First-principles data

According to DFT-PBEsol, LaGaN2 (space group P3121) has a hole mass (harmonic mean over directions) of 1.261 m_e.
At the r2SCAN+rVV10 level, SnGeP4Te8 (space group C2/m) (on the lattice of SnGeAs4Te8) (remark: doubtful: a control may not isolate what it is meant to, or may not be quite as described) shows a calculated smallest direct gap of 0.186 eV.
According to MACE-MPA-0 (machine-learned potential), 2H-YCuO2 (space group P63/mmc) has a formation energy of -2.51 eV per atom.
At the r2SCAN+D3(BJ) level, In5Ga3Se8 (space group P3m1) (under uniaxial strain of +1% in the [11-20] direction) shows a volume of 27.8 Å³ per atom.
According to DFT-HSE06, CoAl2SeO8 (space group Cmmm) (same cell size and shape as CoAl2TeO8) has a mean distance to the nearest neighbour of 1.830 Å and a mean distance from the Se site to its 6 nearest neighbours of 1.814 Å.
According to DFT-HSE06, V10Ru (space group C2/m) (+1% biaxial strain in the (001) plane) has a density of states within about 0.4 eV of the Fermi level of 0.876 states/eV per atom, an energy relative to the unstrained cell of 1.465 meV/atom and a mean in-plane stress, positive in tension of 1.567 GPa.
According to DFT-PBEsol, Cd2ZnS3 (space group Cc) has an elastic Debye temperature of 255.0 K.
At the DFT-r2SCAN level, Sc2LiGa2 (space group P4/mbm) shows a volume of 19.2 Å³ per atom.
At the rev-vdW-DF2 level, CrPd2O6 (space group C2/m) (FM) shows a net magnetic moment of 0.22 μB per atom.
At the DFT-HSE06 level, TiPt7 (space group P-6m2) shows a bulk modulus of 265 GPa.
At the mBEEF level, Ga2Al4N3As3 (space group Cm) (under uniaxial strain of +1% in the [010] direction) shows a calculated band gap of 0.00 eV.
According to DFT-PBEsol, inverse Heusler Fe2CoSi (space group F-43m) ((001)-plane biaxial strain: +2%) has a density of 7.678 g/cm³, a mean distance to the nearest neighbour of 2.409 Å, a shortest distance from Co to its first shell of neighbours of 2.409 Å, a longest distance from Co to its first shell of neighbours of 2.409 Å and a strain normal to the (001) plane of -2.419 %.
At the PET-MAD-S 1.6 (machine-learned potential) level, LiAg2SbSe4 (space group I-4) (remark: without LO-TO splitting) shows a highest zone-center phonon frequency of 349 cm⁻¹.
According to DFT-r2SCAN, Sc2IrNi2Pt (space group C2/c) has a volume of 15.1 Å³ per atom.
According to DFT-r2SCAN, CoPd7 (space group Fm-3m) (remark: doubtful) has a net magnetic moment of 0.57 μB per atom.
According to GLLB-SC, Sc2In2Al3N7 (space group Cm) (under uniaxial strain of -2.4% in the [010] direction) (remark: doubtful) has a hole mass (harmonic mean over directions) of 1.270 m_e.
According to DFT-PBEsol, CsMnO2 (space group Fd-3m) has a formation energy of -1.55 eV per atom.
According to TPSSh, SnSb4Te7 (space group P-3m1) (remark: doubtful) has a calculated band gap of 0.48 eV.
According to DFT (LDA), CBrAs (space group R3m) has a mean electron effective mass of 0.77 electron masses.
According to PET-OMat-S (machine-learned potential), Mg2ZnBN3 (space group P63/mmc) has a volume of 12.4 Å³ per atom.
According to DFT-HSE06, YAlCu2O2Se2 (space group P4mm) (same cell size and shape as YScCu2O2Se2) (remark: doubtful) has a calculated smallest direct gap of 0.902 eV.
At the PET-OMat-S (machine-learned potential) level, Cu6MgGe (space group Cmmm) (Cmmm ordered phase) shows a shear modulus (Hill average) of 28.01 GPa, a Young's modulus (Hill average) of 77.43 GPa, a highest zone-centre vibration of the computed cell of 301.6 cm⁻¹, an energy relative to the P4/mmm order of 5.066 meV/atom, a Poisson's ratio (Hill average) of 0.383 and a longitudinal speed of sound in a polycrystal of 4.388 km/s.
According to MACE-MPA-0 (machine-learned potential), Gd2Rh3Al (space group R-3m) (at 7.5 gigapascals) has a volume of 17.5 Å³ per atom.
At the MS0 level, Ba2N6BrF (space group Pm) (remark: doubtful: it includes the strain energy of another functional's geometry) shows a formation energy of -1.05 eV per atom.
According to MACE-MPA-0 (machine-learned potential), Mn2NiAl3 (space group P4/mmm) has a shear modulus (Hill average) of 74.72 GPa, a Young's modulus (Hill average) of 189.8 GPa, an elastic constant C11 of 239.7 GPa, an elastic constant C12 of 77.61 GPa, an elastic constant C13 of 115.3 GPa and an elastic constant C33 of 156.3 GPa.
At the RPA@r2SCAN level, CsHSe (space group P21/m) shows a formation energy of -0.85 eV per atom. As measured, CsHSe (Pm-3m) has a formation enthalpy of -36.7 kcal/mol (298 K).
According to DFT-PBEsol, CaCrIrGe2 (space group I-4m2) has a density of 8.124 g/cm³, a mean distance to the nearest neighbour of 2.591 Å, a lattice constant a of 4.066 Å, a lattice constant c of 10.62 Å and a mean distance from the Cr site to its 4 nearest neighbours of 2.451 Å.
According to DFT-HSE06, NiPd5Si3 (space group I-4m2) (under uniaxial strain of -0.5% in the [100] direction) has a calculated band gap of 0.00 eV.
According to DFT-r2SCAN, TaCoSi (space group F-43m) (same cell size and shape as WCoSi) has a mean distance to the nearest neighbour of 2.390 Å and a mean distance from the Ta site to its 4 nearest neighbours of 2.390 Å.
According to SCAN, Ge7Si5 (space group Pm) has a formation energy of 0.02 eV per atom.
At the rev-vdW-DF2 level, HoSCl (space group Pmmn) (-0.75% uniaxial strain along [001]) shows a net magnetic moment of 1.33 μB per atom.
At the DFT-HSE06 level, Cd2BiPS6 (space group Cmc21) shows a calculated band gap of 1.94 eV.